Simulation summary

Li₂AgBr₃ [#12], (010)-oriented surface, t_film = 6.0 Å by GGA-PBE => surface formation energy 0.23 J/m2
TiMoSi₂ [#31] by PET-MAD-S 1.6 (machine-learned potential) (remark: doubtful: it relaxed to a cell whose proportions differ from the given one's by over 8%) => formation energy per atom -0.54 eV per atom
CaMg₂Bi₂ [#164], neutral Mg-on-Ca antisite, supercell size: 30 atoms, reference: pure elements by PBE+D3(BJ) (remark: doubtful: it includes the strain energy of another functional's geometry) => ΔEf 1.91 eV
B20 cobalt monosilicide [#198], Fe on the Co site, substituted fraction x = 1/16 by GGA-PBEsol (remark: doubtful) => total magnetic moment per cell 0.000 μB, maximum spin magnetic moment on a single atom 0.002 μB
TeSe [#5], Bi on the Te site (site 1 of 2), 16.7% Bi substitution by GGA-PBEsol => lattice parameter a 13.03 Å, unit cell dimension b 4.162 Å, length of lattice vector c 7.367 Å, ⟨d⟩ from the doped site to its 2 NNs 2.824 Å, relative variation of the volume per atom -0.099 %
Zr₅C₂N₃ [#166], Hf on the Zr site (next to 6 N), 6.67% Hf substitution by GGA-PBEsol => D(E) averaged from about 0.4 eV below to about 0.4 eV above EF 0.243 states/eV per atom
rock-salt hafnium carbide [#225], (110)-oriented surface, t_film = 4.9 Å by GGA-PBEsol => surface formation energy 4.02 J/m2; vs measured: HfC (phase not stated): mean surface energy 1.825 J/m² (1773 K, multiphase equilibrium)
Cd₆S₃Se₂Te [#8], neutral missing S atom (site 1 of 3), 36 atoms per supercell by HSE06 => calculated widest gap in the density of states around EF 1.937 eV, calculated electronic gap between occupied and empty levels 1.937 eV
Nb₂W₂S₆TeSe [#6] by PBE+D3(BJ) => mean atomic volume 19.2 Å³/atom
Pb3S2Se [Cmmm], In substituting for Pb (site 2 of 4), 8.33% In by mBJ => calculated widest gap in the density of states around EF 0.287 eV, calculated electronic gap between occupied and empty levels 0.000 eV
Sn₂S₃Se [#44], (110)-oriented surface, t_film = 5.2 Å by GGA-PBEsol => surface formation energy 0.35 J/m2
InAlPAs [R3m], (11-20) surface, 4.1 Å film by LDA => IP 5.71 eV